DFT-r2SCAN predicts that the Ca-Y pair (Ca$_{\mathrm{Hf}}$–Y$_{\mathrm{Hf}}$) in monoclinic HfO$_{2}$ [P2$_{1}$/c, #14] (remark: the host may rearrange around Ca_Hf–Y_Hf(-1); the host may rearrange around Ca_Hf(0)) has a binding energy of the complex (positive = bound) for (Ca$_{\mathrm{Hf}}$–Y$_{\mathrm{Hf}}$) (q = -1) from Ca$_{\mathrm{Hf}}$ (q = 0) + Y$_{\mathrm{Hf}}$ (q = -1) of 0.50 eV.